Computed values

At the harmonic transition-state theory on r²SCAN+rVV10//rev-vdW-DF2 level, the reaction Pt(CH3)3(Cp)* → Pt(CH3)3* + (Cp)* on Si-terminated PtSi(011) (axes b < a < c) precovered with 15.8 Si per nm² (1.58 nm² cell) (remark: the same calculation in rev-vdW-DF2 missed its lab check on clean surfaces' barriers; the search may have missed a lower arrangement of the layer; DFT didn't follow the whole path; may be too fast, as any rise to the separated fragments isn't counted) shows a lg(k_fwd/s⁻¹) at 200 °C of 6.7, a lg(k_fwd/s⁻¹) at 300 °C of 7.6, a lg(k_fwd/s⁻¹) at 400 °C of 8.2 and a log10 of the fraction of gas-phase collisions with the surface that lead to reaction at 300 °C of -4.9. According to rev-vdW-DF2, HfSSe/HfSe2 heterobilayer (top/bottom) in AbC/CaB stacking, upper layer Se-Hf-S bottom to top (sites lettered from the bottom, anions in capitals, strained to a common lattice) (remark: not checked against measurements; sensitive to the choice of valence shells) has a relative stacking energy (AbC AbC taken as zero) of 86.27 meV per unit cell and a vertical separation between the closest atomic planes of neighboring layers of 3.633 Å. At the ωB97X-D3(BJ) level, the gas-phase reaction Al(CH3CH(CH3)O)(CH3)2 + CH3CH2OH → Al(CH3CH(CH3)O)(CH3CH2O)(CH3) + CH4 shows an entropy of activation at 298 K with respect to the free reactants (singlet channel, 1 bar standard state) of -195.4 J/(mol K) and a ZPE(TS) − ΣZPE(isolated reactants) for the singlet path of -3.5 kJ mol⁻¹. At the RPBE//r²SCAN+rVV10 level, the removal of one surface atom as WO2Br2(g) on initially bare monoclinic WO3(001), after replacing 3.7 O per nm² by 2 Br each (1.08 nm² cell) (remark: not checked against measurements; an upper bound) shows a ΔE_rem (minimum over sites found, any ligands supplied by the surface) of 0.56 eV.